Task: estimate the SOGGA11 result for Ga substituting for Si in Cu2FeSiS4 (space group Pmn21) (1 in 4) (remark: doubtful: it includes the strain energy of another functional's geometry).
Answer: substitution energy 0.0 eV

Task: estimate the r2SCAN meta-GGA result for W substituting for Ti in TiAl2 (space group I41/amd) (1 in 8).
Answer: substitution energy 1.4 eV

Task: estimate the r²SCAN+rVV10 result for a Fe substitutional on Ga (Fe_Ga) in beta-GaSe (space group P63/mmc) (sublattice concentration 1/16).
Answer: substitution energy 1.8 eV

Q: What does r²SCAN+rVV10 give for an As substitutional on Bi (As_Bi) in hexagonal Sc2PBi (space group P63/mmc) (sublattice concentration 1/8)?
A: The substitution energy is -1.2 eV.

Task: estimate the GGA-PBEsol result for a La substitutional on Ca (La_Ca) in orthorhombic SrCaGaSi (space group Amm2) (sublattice concentration 1/7) (remark: doubtful: it relaxed to a cell whose proportions differ from the given one's by over 8%).
Answer: substitution energy -0.2 eV

Task: estimate the r2SCAN meta-GGA result for a P substitutional on O (P_O) (2-fold site) in monoclinic LiNbO3 (space group Pm) (sublattice concentration 1/18).
Answer: substitution energy 6.1 eV

Q: What does HSE06 hybrid DFT give for a Zr substitutional on Zn (Zr_Zn) in kesterite-type Cu2ZnGeTe4 (sublattice concentration 1/4)?
A: The substitution energy is 0.6 eV.

Task: estimate the optB88-vdW result for In substituting for Ag in Ca5Ag2Cd (space group Fmmm) (1 in 8) (remark: doubtful: it includes the strain energy of another functional's geometry).
Answer: substitution energy 0.0 eV

Task: estimate the r2SCAN meta-GGA result for a vanadium substitutional on Mo in alpha-MoTe2 (sublattice concentration 1/8) (remark: doubtful: it includes the strain energy of another functional's geometry).
Answer: substitution energy 0.0 eV

Task: estimate the GGA-PBEsol result for a Pb substitutional on Al (Pb_Al) (site 2 of 3) in monoclinic TiCu6Al6 (space group C2/m) (sublattice concentration 1/12).
Answer: substitution energy 1.9 eV

Q: What does GGA-PBEsol give for a Se substitutional on P (Se_P) (site 2 of 3) in rhombohedral Ga4NP3 (space group R3m) (sublattice concentration 1/12)?
A: The substitution energy is 0.0 eV.

Q: What does GGA-PBEsol give for a B substitutional on N (B_N) (5-fold site) in tetragonal Ta4N5 (space group I4/m) (sublattice concentration 1/20)?
A: The substitution energy is 2.4 eV.

Q: What does r2SCAN meta-GGA give for a Fe substitutional on Rh (Fe_Rh) (11-fold site) in tetragonal ZrRh5Si (space group P4/mmm) (sublattice concentration 1/20)?
A: The substitution energy is 0.6 eV.

Task: estimate the HSE06 hybrid DFT result for a Cu substitutional on Ag (Cu_Ag) in orthorhombic Pd5Au2Ag (space group Pbam) (sublattice concentration 1/4).
Answer: substitution energy -0.1 eV

Q: What does r2SCAN meta-GGA give for Sn substituting for Si in beta-MoSi2 (space group P6222) (1 in 18)?
A: The substitution energy is 2.1 eV.

Q: What does r2SCAN meta-GGA give for a Ru substitutional on Ir (Ru_Ir) in cubic Ir3In7 (space group Im-3m) (sublattice concentration 1/12) (remark: doubtful: the k-mesh, or the interpolation on it, may be too coarse)?
A: The substitution energy is 0.9 eV.

Task: estimate the GGA-PBEsol result for Y substituting for Sc in ScZr4N4 (space group I4/m) (1 in 4).
Answer: substitution energy 0.5 eV

Task: estimate the MS-PBEl result for a Sr substitutional on Y (Sr_Y) (site 3 of 3) in tetragonal MgY3Ag4 (space group P4/mmm) (sublattice concentration 1/12) (remark: doubtful: it includes the strain energy of another functional's geometry).
Answer: substitution energy 0.7 eV

Task: estimate the r²SCAN+SOC result for an As substitutional on In (As_In) in L12 Pt3In (space group Pm-3m) (sublattice concentration 1/8).
Answer: substitution energy 1.6 eV

Q: What does GGA-PBEsol give for a Zn substitutional on Al (Zn_Al) (site 1 of 3) in monoclinic ordered Ga0.25Al0.75Sb (space group Cc) (sublattice concentration 1/12)?
A: The substitution energy is 0.5 eV.

Q: What does vdW-DF2 give for a Bi substitutional on Co (Bi_Co) in L21 NbCo2Al (sublattice concentration 1/16) (remark: doubtful: it includes the strain energy of another functional's geometry)?
A: The substitution energy is 5.3 eV.

Task: estimate the r2SCAN meta-GGA result for a C substitutional on N (C_N) in monoclinic MnN4H8Cl2 (space group C2/m) (sublattice concentration 1/12).
Answer: substitution energy 0.7 eV

Q: What does r2SCAN meta-GGA give for a Pt substitutional on Ag (Pt_Ag) in stannite-type Ag2ZnSnS4 (sublattice concentration 1/8)?
A: The substitution energy is 1.5 eV.

Task: estimate the MACE-MPA-0 (machine-learned potential) result for a S substitutional on Se (S_Se) (site 2 of 2) in 4Hb-TaSe2 (space group P63/mmc) (sublattice concentration 1/32) (remark: doubtful: it includes the strain energy of another functional's geometry).
Answer: substitution energy -0.2 eV